KInP (C2/m, no. 12), neutral Li in an interstitial position, 36-atom host supercell, chemical potentials taken from the elemental phases / optB86b-vdW (remark: doubtful: it includes the strain energy of another functional's geometry) / defect formation enthalpy ΔHf 0.59 eV
β-Ag2CdI4(101) (I-42m, no. 121), 17.0 Å slab / LDA / calculated bandgap energy 1.92 eV
Ga4Al2PAs5 (P1, no. 1) / DD-RSH-CAM / calculated largest gap near EF 1.833 eV / calculated energy gap between occupied and unoccupied states 1.833 eV
ScTiPd6 (P4/mmm, no. 123), Au substituting for Pd (next to 8 Pd and 4 Ti), 1 in every 24 substituted / r2SCAN (remark: doubtful) / DOS within ~0.4 eV of EF 0.421 states/eV per atom
TiV3(001) (Cmcm, no. 63), 6.3 Å slab / HSE06 (remark: doubtful: it includes the strain energy of another functional's geometry) / surface energy 2.38 J/m²
BeGeN2, (110) film, about 7 Å thick (on the ordered crystal's own axes), with Mg for the outermost Be / PBEsol / avg. NN distance rNN 1.785 angstrom / height difference Δz between the highest and lowest atoms 6.427 angstrom / first-neighbor distance from a substitutional site to the film's host atoms 1.978 angstrom
Cr8Ru (I4/mmm), (110) surface, 6.0 Å film / PBEsol (remark: doubtful) / net spin moment 0.01 μ_B/atom
WTiSi3C5 (P3m1, no. 156), neutral C vacancy defect (next to 3 Si and 1 W), simulation box of 40 atoms / PBEsol / DOS within ~0.4 eV of EF 0.276 states/eV per atom